Simulation summary

Task: estimate the r2SCAN+rVV10 result for polar orthorhombic (Pca21) Hf₀.₅Zr₀.₅O₂ with Y on 6.25% of the cation sites and Ta on 6.25% of the cation sites (coherent with the (001) plane of the polar phase at 0% biaxial strain, in its own most stable orientation, one SQS supercell (Hf₁₄Zr₁₄Y₂Ta₂O₆₄)).
Answer: effective number of nearest neighbors of Ta 6.6, mean bond length of tantalum atoms 2.046 Å, effective number of nearest neighbors of O 3.4 and mean bond length of oxygen atoms 2.135 Å